r²SCAN+D3(BJ) gives As substituting for S (site 3 of 4) in Hf3PtS8 (C2/m) (1 in 24) a unit-cell edge length a of 13.31 Å, a cell parameter along the b axis of 3.622 Å, a unit-cell parameter c of 12.21 Å, an average distance from the dopant site to its 3 nearest neighbors of 2.629 Å and a relative variation of the volume per atom of -0.039 %.
GGA-PBEsol predicts that neutral antisite P on the Ga sublattice (site 2 of 2) in In3Ga3Al2P8 (P-4, No. 81) (32-atom simulation cell, with respect to the elemental phases) has a ΔEf of 2.4 eV.
r²SCAN predicts that a neutral Al-site vacancy in Hf2RhAl3 (R-3m, No. 166) (24-site supercell) has a mean density of states in a window of roughly ±0.4 eV centred on EF of 0.718 states/eV per atom.
GGA-PBEsol gives a (10-10)-oriented surface of Fe5Si (P-3m1, No. 164) (6.8 Å thick film) a surface energy of 3.0 J/m².
r²SCAN predicts that TaNb2Mo3 (Pmma, No. 51) has a formation enthalpy of -0.1 eV/atom.
BEEF-vdW gives a (100)-oriented surface of Ni2AuCu (I-4m2, No. 119) (7.3 Å thick film) a mean density of states in a window of roughly ±0.2 eV centred on EF of 1.210 states/eV per atom, a spin polarisation in the vicinity of the Fermi level of -68.48 % and a maximum site-projected spin moment of 0.576 μB.
r²SCAN gives Li4SO3H4 (Pm, No. 6) (remark: doubtful: the cell and its end members may not have kept one structure) a ΔE_mix vs. Ama2 LiOH and Ama2 LiSH of 37.87 meV atom⁻¹.
SevenNet-l3i5 (machine-learned potential) gives a (010)-oriented surface of NiCuAl (Cmcm, No. 63) (17.6 Å thick film) a surface energy of 1.8 J/m².
LDA gives a (100)-oriented surface of HfTi2Si2 (P4/mbm, No. 127) (10.3 Å thick film) a work function Φ of 4.1 eV.
r²SCAN+SOC predicts that Zr6IrSn2 (P-62m, No. 189) has a mean density of states in a window of roughly ±0.4 eV centred on EF of 0.920 states/eV per atom.
r²SCAN predicts that a (001)-oriented surface of SiSn (Fmmm, No. 69) (H-passivated thin film, t = 11.0 Å) has an ionization potential of 4.2 eV.
GGA-PBEsol predicts that Ti3InO (Cmcm, No. 63) has a formation enthalpy of -1.3 eV/atom.
r²SCAN+D3(BJ)-ATM gives I incorporated on the S sublattice (3-fold site) in LaCuS2 (P21/c, No. 14) (substitution level 1/16) (remark: doubtful: it includes the strain energy of another functional's geometry) a substitution energy of 2.0 eV.
r²SCAN gives a neutral Ni-site vacancy in NiAl4 (I4/mmm, No. 139) (45-site supercell) a mean outward displacement of first-shell atoms from the defect site of -0.027 Å and a largest displacement of a host atom of 0.075 Å.
BEEF-vdW predicts that a (100)-oriented surface of CeCoGe (P4/nmm, No. 129) (4.1 Å thick film) (remark: doubtful: it includes the strain energy of another functional's geometry) has a surface energy of 1.1 J/m².
GGA-PBEsol predicts that Al3Ga5P4As4 (P-1) has a calculated band gap of 0.0 eV.